DFT-r2SCAN predicts that tetragonal Rh1 Sb4 Sn1 Zr10 [I422] has a field gradient Vzz (Rh) of 5.70 ×10²¹ V/m², a field gradient's asymmetry (Rh) of 0.00, a field gradient Vzz (Sn) of 7.24 ×10²¹ V/m², a field gradient's asymmetry (Sn) of 0.00, a field gradient Vzz (Sb) of 12.3 ×10²¹ V/m² and a field gradient's asymmetry (Sb) of 0.83. DFT-r2SCAN predicts that Mg9Si5 [R-3c] has an interband ε2 (3 eV) of 28 and an interband ε2 (5 eV) of 4.8. DFT-HSE06 gives Ag2GaSnSe4 [I-4] a sizes of the largest moments within atomic spheres (Sn) of 0.14 μB and a sizes of the largest moments within atomic spheres (Se) of 0.11 μB. r2SCAN+U predicts that orthorhombic Au1 Cu1 O4 Zn1 [Imma] has a quadrupole coupling size (Zn) of 4.64 MHz and a highest NQR line (Zn) of 1.35 MHz. DFT-r2SCAN gives tetragonal Mo1 Ru2 V5 [I4/mmm] a permittivity at 633 nm (ε1) of -1.7 and a permittivity at 633 nm (ε2) of 36. DFT-r2SCAN predicts that monoclinic Bi2 Li3 Np1 Se6 [C2/m] has a nearest neighbours (Li–Se) of 2.75 Å, a nearest neighbours (Bi–Se) of 2.94 Å and a nearest neighbours (Np–Se) of 2.95 Å. r2SCAN+rVV10 predicts that monoclinic Cu1 Pt1 Rb1 Se3 [P2₁/m] has a mean Bader basin volume (Rb) of 27.3 Å³, a mean Bader basin volume (Cu) of 13.3 Å³, a mean Bader basin volume (Pt) of 17.9 Å³ and a mean Bader basin volume (Se) of 28.8 Å³. r2SCAN+rVV10 predicts that BaNiO3-type BaZrSe₃ has a permittivity at 633 nm (ε1) of 9.9 and a permittivity at 633 nm (ε2) of 3.2.